DFT results

With optB86b-vdW on r2SCAN geometries, we obtain for vacancy-mediated vanadium diffusion in cubic W (space group No. 223) (on W's site, paired with a vacancy of W) (remark: not checked against measurements) an energy barrier for migration parallel to [100] of 2.59 eV, an upper bound on the migration barrier for three-dimensional diffusion of 2.74 eV, a peak energy of the highest impurity–vacancy exchange step, measured from the most strongly bound impurity–vacancy pair of 2.28 eV and a solute–vacancy binding energy (positive = attractive) of -0.08 eV.